Calculated properties

We ran r²SCAN+rVV10 on BiPoI in P3m1 and found that its cell volume per atom is 39 Å³ per atom.

We ran GGA-PBE on KBaInP$_2$ in Ima2 and found that its formation energy from the elements is -0.6 eV atom⁻¹.

We ran r²SCAN on RaIn2Po4 in P4/nbm and found that its mass per unit volume is 7.16 g/cm3, its E$_{compound}$ − E$_{competing}$ phases is -45 meV atom⁻¹ and its atomisation energy per atom is 2.91 eV atom⁻¹.

We ran r²SCAN on LaMn$_3$Ni$_2$ in P6/mmm and found that its largest atomic magnetic moment is 3.73 μ_B, its μ$_{0M}$ is 0.00 T, its abs(P(E$_F$)) is 0.0 % and its lowest energy among non-FM spin configurations, referenced to FM is -53 meV per magnetic atom.